DFT results

Formula  Space group  Method  Remark  ω_max(Γ) [cm^-1]
Pb5CdS3Te3  P3m1  SevenNet-l3i5 (machine-learned potential)  without LO-TO splitting  213
HfTiNi  Pnma  HSE06  without LO-TO splitting  283